HSE gives tetragonal P42/nmc Hf0.5Zr0.5O2 with Si substituting 18.8% of the cations (stress-free, one quasi-random Hf13Zr13Si6O64 cell) (remark: not checked against measurements; the tetragonal cell is distorted, and is tetragonal only on average; the cell is held, and may deform if free) an ε∞ (mean) of 4.28.